r2SCAN+rVV10 gives Pca2_1 Hf0.5Zr0.5O2:(Al,Ge) with 6.25% Al and 3.12% Ge on the cation sublattice and 1.56% charge-compensating V_O on the O sublattice (zero pressure, single Zr15Hf14Al2GeO63 SQS realization, uniform (no nucleation or domain walls) switching via Pbcm with through-plane O displacement past the cations) a mean distance moved by the anions relative to the cations of 0.825 Å and an effective anion charge averaged over the switching path of -2.02 e. vdW-DF2 predicts that XeF2 adsorbed on the bare (110) facet of Mo (coverage 0.89 per nm², reacted: split into Xe (on Mo) and 2 × F (on Mo), 2 Xe-F bonds opened) (remark: the same calculation in r2SCAN+rVV10 missed its lab check) has a reactive adsorption energy E_ads vs. gas-phase adsorbate (more negative = stronger binding) of -6.90 eV. r2SCAN-D4//ωB97X-D3(BJ) predicts that the gas-phase reaction CH3CH2OH + SiCl(OSiH3)3 → HCl + Si(OSiH3)3(OCH2CH3) (second reactant: a molecular model of a chloride; surface modeled: silica) (remark: not checked against measurements) has a H(TS) − H(separated reactants) at 298 K on the singlet (S = 0) surface of 40.4 kJ/mol. RPBE predicts that regular hafnium-oxygen bond near the interface of amorphous HfO2 on amorphous SiO2 (2.1 Å into the amorphous HfO2 from interface 1, total charge 0, reaction: Hf-O + H2 → Hf-H + H-O) (remark: one path at one site in one model; not checked against measurements) has a forward activation energy of 1.84 eV, an E_a,rev of 0.29 eV and a reaction energy, ΔE of 1.55 eV.